Calculated properties

1. Cs4RbCuSb2 (R-3m, no. 166): r2SCAN+SOC (remark: doubtful: it includes the strain energy of another functional's geometry) formation energy from the elements -0.47 eV atom⁻¹
2. ScAgAs2, slab model of the (101) surface, ≈11-Å-thick layer with the outermost Ag substituted by Li, indices in the ordered crystal's lattice basis: vdW-DF-C09 D(E) averaged from about 0.2 eV below to about 0.2 eV above EF 0.410 states/eV per atom
3. BaZnIn4 (Cmcm, no. 63): DFT (PBEsol) shear modulus (VRH average) 18.81 GPa, E_VRH 49.28 GPa, Poisson's ratio (Hill) 0.310, polycrystalline longitudinal elastic wave velocity vl 3.114 km s⁻¹, speed of sound (shear waves, polycrystal) 1.635 km s⁻¹, θD from elastic constants 183.7 K
4. (110)-oriented LaPt surface (Fm-3m, no. 225), thickness t = 4.2 Å: vdW-DF-cx E_vac − EF 3.37 eV